Calculated properties

When Hg2Cd2S3Te in P3m1 is calculated with PBEsol, the E_f is -0.35 eV per atom.
We ran SevenNet-l3i5 (machine-learned potential) on TiScO3 in R-3c and found that its E_f is -3.05 eV per atom.
We ran LDA on Y4P2O3 in P-6m2 and found that its E_f is -2.66 eV per atom.
We ran PBE on Hf2TiSiO8 in I-4m2 and found that its E_f is -3.20 eV per atom.
When Zn2SSe in R3m is calculated with PBEsol, the E_f is -0.73 eV per atom.
We ran r2SCAN on Sn8Ni3Au5 in P-3m1 (remark: doubtful: it includes the strain energy of another functional's geometry) and found that its E_f is -0.20 eV per atom.
When LiSbS2 in P3m1 is calculated with WC, the E_f is -0.60 eV per atom.
When ZrPd4Te5Se5 in P3m1 is calculated with LDA (remark: doubtful: it includes the strain energy of another functional's geometry), the E_f is -0.41 eV per atom.
We ran PBE+D3(BJ) on Sn4SeTe7 in Pm and found that its E_f is -0.16 eV per atom.
When MgTaO3 in Pm-3m is calculated with PBEsol, the E_f is -2.29 eV per atom.
We ran TPSS on Zn4Cu2AuCo in Pmmm (remark: doubtful: it includes the strain energy of another functional's geometry) and found that its E_f is -0.09 eV per atom.
We ran MACE-MPA-0 (machine-learned potential) on GeTeSe4 in Cmmm and found that its E_f is 0.09 eV per atom.